Computed values

Td-NbIrTe4 (Pmn21), r2SCAN structure, axes a < b < c
functional: HSE06 + Boltzmann transport with a constant relaxation time
remark: the same calculation in r2SCAN missed its lab check on Hall coefficients for a constant mean free path; without dispersion, so weakly bound layers or chains may lie too far apart; its Fermi surface is small, so slight doping could change this greatly; this method found a gap on its coarse mesh, which may be false; so anisotropic that a polycrystal's value can lie far from the mean
ordinary weak-field Hall coefficient at 295 K (negative if electron-like) (field along a): 898 ×10⁻¹⁰ m³/C
ordinary weak-field Hall coefficient at 295 K (negative if electron-like) (field along b): 331 ×10⁻¹⁰ m³/C
ordinary weak-field Hall coefficient at 295 K (negative if electron-like) (field along c): -175 ×10⁻¹⁰ m³/C
ordinary weak-field Hall coefficient at 295 K (negative if electron-like) (averaged over directions): 352 ×10⁻¹⁰ m³/C

Cd₃In (Pm3̄m)
functional: RPBE + Boltzmann transport with electron-phonon scattering
remark: the same calculation in r2SCAN missed its lab check on Hall coefficients for a constant mean free path; the lattice has imaginary phonons at 295 K in one or more functionals
ordinary weak-field Hall coefficient at 295 K (negative if electron-like): -0.936 ×10⁻¹⁰ m³/C
phonon-limited Hall mobility at 295 K: 6.6 cm²/(V s)

BaAl2Si2 (Pnma), r2SCAN structure, axes b < a < c
functional: PBEsol + Boltzmann transport with a constant mean free path
remark: the same calculation in r2SCAN missed its lab check; the mean Hall coefficient's sign depends on the scattering that is assumed; so anisotropic that a polycrystal's value can lie far from the mean
ordinary weak-field Hall coefficient at 295 K (negative if electron-like) (field along a): 11.6 ×10⁻¹⁰ m³/C
ordinary weak-field Hall coefficient at 295 K (negative if electron-like) (field along b): 35.3 ×10⁻¹⁰ m³/C
ordinary weak-field Hall coefficient at 295 K (negative if electron-like) (field along c): -7.74 ×10⁻¹⁰ m³/C
ordinary weak-field Hall coefficient at 295 K (negative if electron-like) (averaged over directions): 13.1 ×10⁻¹⁰ m³/C

LuNi₂B₂C (I4/mmm), DFT-r2SCAN optimised crystal structure
functional: PBEsol + Boltzmann transport with a constant relaxation time
remark: the same calculation in r2SCAN missed its lab check on Hall coefficients for a constant mean free path
ordinary weak-field Hall coefficient at 295 K (negative if electron-like) (field along a): -1.65 ×10⁻¹⁰ m³/C
ordinary weak-field Hall coefficient at 295 K (negative if electron-like) (field along c): -2.03 ×10⁻¹⁰ m³/C
ordinary weak-field Hall coefficient at 295 K (negative if electron-like) (averaged over directions): -1.78 ×10⁻¹⁰ m³/C